First-principles data

According to DFT-PBE, the (010) face of monoclinic NbO5Ta (#11) (5.7 Å thick film) has an ionization potential of 6.1 eV.